Computed values

Compound & Space group & System & Theory & Remark & Result \\
\hline
Pt2Se3S & No. 164 & - & rev-vdW-DF2 & - & atomic volume 20.1 Å^3/atom \\
VMo3Te8 & No. 25 & Sb_Te (site 2 of 4), sublattice concentration 1/16 & rVV10 & - & D(E) averaged from about 0.4 eV below to about 0.4 eV above E_F 0.564 states/eV per atom; degree of spin polarisation around E_F -7.29 %; net spin magnetic moment per cell 1.094 μ_B; maximum atom-resolved spin moment 0.588 μ_B \\
Au4AgMgCa & No. 119 & - & r²SCAN & - & density 11.71 g cm⁻³; mean NN distance 2.817 Å; lattice parameter a 7.104 Å; c-axis length 5.395 Å; mean interatomic distance between silver and its 10 nearest neighbouring atoms 2.857 Å; mean interatomic distance between gold and its 10 nearest neighbouring atoms 2.939 Å \\
CaPtGe & Imm2 & (100) surface, 8.6 Å film & r2SCAN+rVV10 & - & E_vac − E_F 3.67 eV \\
PtAu4 & I4/m & (101) surface, 10.3 Å film & EAM (force field) & - & surface energy γ 0.74 J/m^2 \\
Pd3HfSc2Ge3 & No. 38 & (010)-oriented surface, 5.8-Å-thick slab & vdW-DF3-opt2 & - & calculated band-gap energy 0.00 eV \\
Sc4GeS3 & I4/mmm & (100) surface, 13.1 Å film & vdW-DF-C09 & doubtful: it includes the strain energy of another functional's geometry & surface energy γ 0.98 J/m^2 \\
CoYGe2 & No. 63 & (100)-oriented surface, 4.1-Å-thick slab & r²SCAN & - & mean NN distance 2.485 Å; z_max − z_min of the slab's atomic positions 3.010 Å; minimum nearest-neighbour distance 2.359 Å \\
Cu5S4 & I-42m & - & r²SCAN & - & D(E) averaged from about 0.4 eV below to about 0.4 eV above E_F 0.623 states/eV per atom \\
Mg2AlIn3Te8 & C2 & - & GGA-PBEsol & - & formation enthalpy -0.44 eV per atom \\
Ag4LaBa3 & No. 123 & (110)-oriented surface, 11.1-Å-thick slab & HSE & - & calculated band-gap energy 0.00 eV \\
AlGaTi & No. 141 & (001)-oriented surface, 18.0-Å-thick slab & GGA-PBEsol & - & E_vac − E_F 4.23 eV \\